| Compound | Case | Theory | Remark | Electric quadrupole coupling constant C_Q of the O-17 nucleus [MHz] |
|---|---|---|---|---|
| non-crystalline InGaZnO4 | O atom (bonded to 2 In and 2 Ga; 3.41 Å from the defect) at an O vacancy (charge +2; the missing O was bonded to 2 In and 1 Zn; nearest metals Zn at 2.1 Å, In at 2.2 Å, In at 2.4 Å, Ga at 3.1 Å and Ga at 3.4 Å) | HSE06 on r2SCAN geometries | such values missed their lab check; a learned potential made the glass; the sign means little, as η is near 1 | 2.98 |